We ran PBEsol on a neutral In vacancy in zinc-blende InAs (F-43m) (32-atom cell, In-rich) and found that its formation energy E_f is 3.37 eV.

When a neutral indium vacancy (V_{In}) (6-fold site) in trigonal In2 S6 Zn3 (P3m1) (calculated in a cell of 33 atoms) is calculated with optB88-vdW (remark: doubtful: the moment doesn't fit the electron count, so bands are partly filled on this k-mesh), the net spin magnetisation per cell is 1.378 μB and the max. atomic spin moment m_s is 0.203 μB.